{"formula": "Cs4RbCuSb2", "sg": "R-3m", "case": "neutral Cu on the Sb site, 32-atom cell, μi = μi(pure element)", "xc": "PET-OMat-S (machine-learned potential)", "formation energy E_f [eV]": 3.00}
{"formula": "MgAg12Sn3", "sg": "P4/mmm", "case": "neutral Ag vacancy (site 4 of 5), 32-atom cell, from the pure elements", "xc": "BLYP", "remark": "doubtful: it includes the strain energy of another functional's geometry", "formation energy E_f [eV]": 0.00}
{"formula": "SiSbSe3", "case": "neutral Sb vacancy in a sheet, 30-atom cell, from the pure elements", "xc": "PET-OMAD-S (machine-learned potential)", "formation energy E_f [eV]": 1.86}
{"formula": "Be12Pd", "sg": "I4/mmm", "case": "neutral missing Be atom (site 2 of 3), 52-atom supercell, Be-rich conditions", "xc": "SevenNet-0 (machine-learned potential)", "formation energy E_f [eV]": 0.28}
{"formula": "ordered Cd0.5Zn0.5O", "sg": "I-42d", "case": "neutral missing Zn atom, 32-atom cell, μi = μi(pure element)", "xc": "SevenNet-0 (machine-learned potential)", "formation energy E_f [eV]": 5.38}
{"formula": "RuCoNiAl", "sg": "I-4m2", "case": "neutral Ni-on-Ru antisite, 32-atom cell, from the pure elements", "xc": "PBEsol", "formation energy E_f [eV]": -0.61}
{"formula": "LiTiIrSi", "sg": "F-43m", "case": "neutral missing Si atom, 64-atom cell, μi = μi(pure element)", "xc": "PBEsol", "formation energy E_f [eV]": 4.95}
{"formula": "SrCaHgP2", "sg": "Cmc21", "case": "neutral P on the Hg site, 30-atom cell, μi = μi(pure element)", "xc": "MACE-MPA-0 (machine-learned potential)", "formation energy E_f [eV]": 0.84}